First-principles data

According to DFT-HSE06, intermetallic TaIr2Ni (P4/mmm, #123) has a calculated E_g of 0.00 eV. According to DFT-PBEsol, LaCuSb (P63/mmc) has a volume per atom of 23.8 Å^3/atom. At the AM05 level, the magnesium mercury zinc sulfide Mg2HgZn2S5 (R3m, #160) shows a calculated lowest direct band-gap energy E_dir of 1.317 eV. According to DFT-PBEsol, Cu2ZnSiS2Se2 (Fmm2, #42) (at a pressure of 4 GPa) has a volume per atom of 18.2 Å^3/atom. At the PET-OMAD-S (machine-learned potential) level, the titanium gold boride Ti2AuB2 (Cmmm, #65) shows a compression modulus of 187 GPa. At the DFT-PBEsol level, BeCd2Te3 (Cc) shows a calculated E_g of 1.37 eV. At the PET-MAD-S 1.6 (machine-learned potential) level, the sodium silver gold carbide Na3Ag2AuC6 (C2/m, #12) shows a formation energy from the elements of 0.26 eV/atom. According to HSEsol, Ti2ZnGa (P4/mmm) has a Debye temperature from elastic wave velocities of 397.8 K.